TaNiP₂ [Pnma, #62]; r²SCAN; formation energy from the elements: -0.74 eV/atom